Calculated properties

crystal & symmetry & functional & result \\
\hline
monoclinic MgZr$_5$P$_6$ & C2/m, no. 12 & DFT-r2SCAN & absorptive part of the interband relative permittivity at 0.5 eV 56; absorptive part of the interband relative permittivity at 0.75 eV 42; absorptive part of the interband relative permittivity at 1 eV 17; absorptive part of the interband relative permittivity at 1.25 eV 11; absorptive part of the interband relative permittivity at 1.5 eV 9.2; absorptive part of the interband relative permittivity at 2 eV 8.9 \\
hexagonal CaSc$_2$Zn$_6$ & P6/mmm, no. 191 & DFT-r2SCAN & absorptive part of the interband relative permittivity at 3 eV 7.9; absorptive part of the interband relative permittivity at 5 eV 8.2 \\
Fe3AuN & Pm-3m & DFT-r2SCAN & absorptive part of the interband relative permittivity at 3 eV 15; absorptive part of the interband relative permittivity at 5 eV 14 \\
tetragonal Sr$_4$InS$_5$ & I4, no. 79 & r2SCAN+rVV10 & absorptive part of the interband relative permittivity at 3 eV 2.0; absorptive part of the interband relative permittivity at 5 eV 5.4 \\
rhombohedral Ca$_2$Y$_2$Zn$_3$ & R-3m, no. 166 & DFT-r2SCAN & absorptive part of the interband relative permittivity at 0.5 eV 102; absorptive part of the interband relative permittivity at 0.75 eV 42; absorptive part of the interband relative permittivity at 1 eV 25; absorptive part of the interband relative permittivity at 1.25 eV 21; absorptive part of the interband relative permittivity at 1.5 eV 14; absorptive part of the interband relative permittivity at 2 eV 9.1 \\
hexagonal Ti$_2$Ga & P6$_3$/mmc, no. 194 & DFT-r2SCAN & absorptive part of the interband relative permittivity at 0.5 eV 42; absorptive part of the interband relative permittivity at 0.75 eV 41; absorptive part of the interband relative permittivity at 1 eV 26; absorptive part of the interband relative permittivity at 1.25 eV 24; absorptive part of the interband relative permittivity at 1.5 eV 30; absorptive part of the interband relative permittivity at 2 eV 24 \\
hexagonal CaCuAg & P-6m2, no. 187 & DFT-r2SCAN & absorptive part of the interband relative permittivity at 3 eV 6.3; absorptive part of the interband relative permittivity at 5 eV 2.2 \\
C15 YIr$_2$ & Fd-3m, no. 227 & DFT-r2SCAN & absorptive part of the interband relative permittivity at 3 eV 16; absorptive part of the interband relative permittivity at 5 eV 5.9 \\
tetragonal SrNiBi$_2$ & P4/nmm, no. 129 & r2SCAN+rVV10 & absorptive part of the interband relative permittivity at 3 eV 4.5; absorptive part of the interband relative permittivity at 5 eV 8.6 \\
tetragonal CaAl$_3$Ge & I4mm, no. 107 & DFT-r2SCAN & absorptive part of the interband relative permittivity at 3 eV 21; absorptive part of the interband relative permittivity at 5 eV 5.4 \\
rhombohedral Li$_3$Al$_2$ & R-3m, no. 166 & DFT-r2SCAN & absorptive part of the interband relative permittivity at 3 eV 25; absorptive part of the interband relative permittivity at 5 eV 2.9 \\
tetragonal YZrAs & P4/nmm, no. 129 & DFT-r2SCAN & absorptive part of the interband relative permittivity at 0.5 eV 26; absorptive part of the interband relative permittivity at 0.75 eV 25; absorptive part of the interband relative permittivity at 1 eV 20; absorptive part of the interband relative permittivity at 1.25 eV 23; absorptive part of the interband relative permittivity at 1.5 eV 20; absorptive part of the interband relative permittivity at 2 eV 11 \\
tetragonal Y$_4$Mg$_3$Ni & P4/mmm, no. 123 & DFT-r2SCAN & absorptive part of the interband relative permittivity at 0.5 eV 55; absorptive part of the interband relative permittivity at 0.75 eV 36; absorptive part of the interband relative permittivity at 1 eV 24; absorptive part of the interband relative permittivity at 1.25 eV 21; absorptive part of the interband relative permittivity at 1.5 eV 18; absorptive part of the interband relative permittivity at 2 eV 13 \\
orthorhombic LaNi$_2$GeN & Cmcm, no. 63 & DFT-r2SCAN & absorptive part of the interband relative permittivity at 3 eV 7.5; absorptive part of the interband relative permittivity at 5 eV 7.3 \\
tetragonal Zr$_2$IrGe$_2$ & P4/mbm, no. 127 & DFT-r2SCAN & absorptive part of the interband relative permittivity at 0.5 eV 8.5; absorptive part of the interband relative permittivity at 0.75 eV 17; absorptive part of the interband relative permittivity at 1 eV 22; absorptive part of the interband relative permittivity at 1.25 eV 19; absorptive part of the interband relative permittivity at 1.5 eV 22; absorptive part of the interband relative permittivity at 2 eV 19 \\
tetragonal Ba$_2$ZnGa$_4$Ge$_3$ & P-4m2, no. 115 & DFT-r2SCAN & absorptive part of the interband relative permittivity at 3 eV 18; absorptive part of the interband relative permittivity at 5 eV 6.4 \\